{"formula": "2H-MoS₂ (space group P63/mmc) with Se replacing 2.08% of the S atoms (7.7×10²⁰ cm⁻³)", "case": "periodically doped bulk layered solid, neutral dopants, cell held at the pristine r2SCAN+rVV10 size and shape, no spin-orbit interaction", "xc": "TASK on r²SCAN+rVV10 geometries", "remark": "not checked against measurements", "energy of the conduction valley at K relative to the valley between Γ and K (undoped host) [eV]": -0.072}